Simulation summary

According to AM05, a neutral silicon-on-germanium antisite defect in GeSi7 (P-43m) (32-atom cell, Ge-rich growth conditions) (remark: doubtful: it includes the strain energy of another functional's geometry) has a defect formation enthalpy ΔHf of -0.01 eV. At the PBE level, a neutral silver-on-copper antisite defect in Bi2CuAgLi4 (R3m) (relative to the pure elements, supercell of 32 atoms) shows a defect formation enthalpy ΔHf of -0.27 eV.